Simulation summary

formula	space group	case	theory	remark	⁹¹Zr dipolar hyperfine term T (A∥ = a_iso + 2T) [MHz]
monoclinic ZrO2	P21/c	hydrogen in an interstitial position next to zirconium-site calcium, charge 0, spin 1/2, about C1 symmetry, nucleus: Zr with 7 O at 2.07 to 2.23 Å, 3.56 Å from the atom with the most spin, mean of 2 alike	PBEsol on HSE06 geometries	this charge is never the stable one; the isotropic part lacks core polarization	-0.59